Calculated properties

VFeIrNi (Pmmm), +0.5% biaxial strain in the (001) plane / GGA-PBEsol (remark: doubtful) / magnetic moment 0.40 μB per atom
Ba2AgNiSb2 (P-6m2) / HSE / magnetic moment 0.01 μB per atom